At the DFT-PBE level, hexagonal LiCuS [P6$_{3}$/mmc] shows a unit-cell edge length a of 3.878 Å, a cell parameter along the c axis of 6.984 Å, a ρ of 3.744 g/cm3, an average nearest-neighbor distance of 2.439 Å, a distance from sulfur to the closest atom in its first coordination shell of 2.239 Å and a largest S–ligand distance in the first coordination shell of 2.239 Å.
According to MACE-MPA-0 (machine-learned potential), rhombohedral ordered Mg$_{0.2}$Cd$_{0.8}$O [R3m] has a formation energy of -1.43 eV/atom.
According to DFT-PBEsol, cubic NdFeO$_{3}$ [Pm$\bar{3}$m] (at 5 GPa) (remark: not the ground state) has a N(E) within ~0.2 eV of E$_{F}$ of 1.660 states/eV per atom, a spin polarization near the Fermi level of 57.65 % and a maximum local spin moment of 3.001 Bohr magnetons. Experiment gives NdFeO3 (Pnma) at ambient pressure an ordered moment of 4.57 μB (for Fe, 43 K).
According to rev-vdW-DF2, trigonal TiMoS$_{3}$Se [P3m1] (-0.75% biaxial strain in the (0001) plane) has a N(E) within ~0.4 eV of E$_{F}$ of 0.299 states/eV per atom, an E$_{strained}$ − E$_{unstrained}$ of 1.708 meV/atom and a mean in-plane stress (negative in compression) of -1.679 GPa.